First-principles data

PtAg, (110) film, about 8 Å thick ({100} on the underlying cubic axes), with Cd for the outermost Ag
functional: DFT (PBEsol)
mean distance to the nearest neighbour: 2.738 Å
height between the outermost atoms: 6.392 Å
distance from a replaced site to the nearest atom of the rest of the film: 2.754 Å

NaGeP (11-20) surface (space group P63mc), 10.9 Å slab
functional: HSE06 hybrid DFT
mean distance to the nearest neighbour: 2.534 Å
distance between the film's outermost nuclei: 9.287 Å
shortest distance between two atoms: 2.275 Å

indium gallium aluminum arsenide (In2GaAl2As5) (space group C2), (100) slab, 18.5 Å slab
functional: r2SCAN meta-GGA
mean distance to the nearest neighbour: 2.502 Å
distance between the film's outermost nuclei: 17.52 Å
shortest distance between two atoms: 2.400 Å

intermetallic TiRh5Ga4 (110) surface (space group P4/mmm), 6.2 Å slab
functional: r2SCAN meta-GGA
mean distance to the nearest neighbour: 2.569 Å
distance between the film's outermost nuclei: 4.569 Å
shortest distance between two atoms: 2.526 Å

ordered GaSe0.5S0.5 (space group P-3m1), 2D form, number of layers: 2
functional: r2SCAN+D3(BJ)
mean distance to the nearest neighbour: 2.393 Å
height between the outermost atoms: 12.66 Å
mean spacing of the layers: 8.079 Å

intermetallic AuSnBi2 (100) surface (space group Pmmn), 7.8 Å slab
functional: r2SCAN meta-GGA
mean distance to the nearest neighbour: 2.839 Å
distance between the film's outermost nuclei: 7.427 Å
shortest distance between two atoms: 2.744 Å

tantalum vanadium carbide (TaV5C6) (space group C2/m), (010) slab, 13.3 Å slab
functional: r2SCAN meta-GGA
mean distance to the nearest neighbour: 2.028 Å
distance between the film's outermost nuclei: 11.98 Å
shortest distance between two atoms: 1.939 Å

BaCu4P2 (space group R-3m), (10-11) surface, 6.9 Å film
functional: r2SCAN meta-GGA
mean distance to the nearest neighbour: 2.473 Å
distance between the film's outermost nuclei: 6.102 Å
shortest distance between two atoms: 2.273 Å

intermetallic WIr2In (110) surface (space group P4/mmm), 16.1 Å slab
functional: r2SCAN meta-GGA
mean distance to the nearest neighbour: 2.700 Å
distance between the film's outermost nuclei: 15.41 Å
shortest distance between two atoms: 2.553 Å

ZrMo3C2N2 (010) surface (space group C2/m), 4.4 Å slab
functional: r2SCAN meta-GGA
mean distance to the nearest neighbour: 2.000 Å
distance between the film's outermost nuclei: 4.068 Å
shortest distance between two atoms: 1.894 Å

intermetallic Co5PdNi6 (010) surface (space group Cmmm), 15.7 Å slab
functional: r2SCAN meta-GGA
mean distance to the nearest neighbour: 2.439 Å
distance between the film's outermost nuclei: 14.18 Å
shortest distance between two atoms: 2.328 Å

tantalum iron silicide (TaFeSi) (space group Pnma), (100) slab, 6.1 Å slab
functional: r2SCAN meta-GGA
mean distance to the nearest neighbour: 2.418 Å
distance between the film's outermost nuclei: 5.931 Å
shortest distance between two atoms: 2.286 Å

intermetallic Rh3Ni (110) surface (space group Pmmm), 8.6 Å slab
functional: DFT (PBEsol)
mean distance to the nearest neighbour: 2.567 Å
distance between the film's outermost nuclei: 6.380 Å
shortest distance between two atoms: 2.549 Å

La2Rh2Zn, (001) film, about 12 Å thick (on the ordered crystal's own axes), with Co for the outermost Rh
functional: DFT (PBEsol)
mean distance to the nearest neighbour: 2.494 Å
height between the outermost atoms: 10.18 Å
distance from a replaced site to the nearest atom of the rest of the film: 2.211 Å

Cu2SnS2Se (space group Cmc21), (110) surface, 11.6 Å film
functional: r2SCAN meta-GGA
mean distance to the nearest neighbour: 2.307 Å
distance between the film's outermost nuclei: 9.824 Å
shortest distance between two atoms: 2.186 Å

intermetallic MnPt2Al (110) surface (space group P4/mmm), 16.1 Å slab
functional: DFT (PBEsol)
remark: not the ground state
mean distance to the nearest neighbour: 2.605 Å
distance between the film's outermost nuclei: 14.59 Å
shortest distance between two atoms: 2.467 Å